Computed values

compound  symmetry  case  theory  remark  result
Y5SiSe4  I4/m  neutral Se interstitial, 30-atom cell  DFT (PBEsol)  -  density of states N(E) averaged over approximately EF ± 0.4 eV 0.362 states/eV per atom
Ta3Nb5  P4/mmm  -  r2SCAN+SOC  -  density of states N(E) averaged over approximately EF ± 0.4 eV 1.361 states/eV per atom
FeCo2Ni2  No. 107  -  DFT (PBEsol)  without LO-TO splitting  maximum zone-center phonon frequency (no LO-TO splitting) 300 cm-1
(100) Ba2SbSnP surface  No. 11  thickness t = 22.1 Å  DFT (r2SCAN)  -  valence band maximum below the vacuum level 2.82 eV